Simulation summary

Ni6SbSe2 [I4mm]
functional: GGA-PBEsol
ΔHf: -0.24 eV atom⁻¹

CdZnCl4, sheet, +2.4% biaxial strain in its plane
functional: LDA
remark: without LO-TO splitting
highest optical phonon frequency at Γ: 253 cm-1